Calculated properties

We ran HSE06 ΔSCF on r2SCAN+rVV10 geometries on a surface Al atom (bonded to 3 O, and to C of the adsorbate; 0.6 Å above the adsorbate-free surface's top heavy atom) beside reacted ZnMe2 (split into CH3Zn (on O) and CH3 (on Al)) on bare α-Al2O3(0001) (coverage 0.73 per nm²) (remark: its lab check passed, but had no case like this; its calibration, in a metal, may not carry over; other products may be lower) and found that its Al 2p3/2 core ionization energy (relative to the vacuum level of the surface with no adsorbate, calibrated using one experimental peak) is 77.23 eV. We ran PBEsol ΔSCF on r2SCAN+rVV10 geometries on an Al atom (bonded to 3 Cl, and to 2 N and Al of the surface) of intact adsorbed AlCl3 on clean AlN(10-10) surface (adsorption density 1.08 nm⁻²) (remark: its lab check passed, but had no case like this; its calibration, in a metal, may not carry over; at best metastable, as a reacted form is lower) and found that its Al 2p3/2 core ionization energy (relative to the vacuum level of the surface with no adsorbate, calibrated using one experimental peak) is 80.00 eV. When a surface Al atom (bonded to 6 Ni and 3 Al, and to F of the adsorbate; 0.2 Å above the adsorbate-free surface's top heavy atom; one of 4 alike) beside intact adsorbed WF6 on clean NiAl(110) surface (adsorption density 1.08 nm⁻²) is calculated with RPBE ΔSCF on r2SCAN+rVV10 geometries (remark: its lab check passed, but had no case like this; partly dissociated, with a bond stretched by over 18%; may be in another magnetic state; its calibration, in a metal, may not carry over; at best metastable, as a reacted form is lower), the Al 2p3/2 binding energy (referenced to the Fermi level, calibrated to one measured line) is 72.94 eV. When a surface Al atom (bonded to H and 6 Al; 0.4 Å above the adsorbate-free surface's top heavy atom) beside reacted HCl (split into Cl (on Al) and H (on Al)) on bare Al(111) (coverage 0.91 per nm²) is calculated with RPBE ΔSCF on r2SCAN+rVV10 geometries (remark: its lab check passed, but had no case like this; other products may be lower), the Al 2p3/2 binding energy (referenced to the Fermi level, calibrated to one measured line) is 72.46 eV and the Al 2p3/2 binding energy shift relative to the substrate peak is -0.19 eV.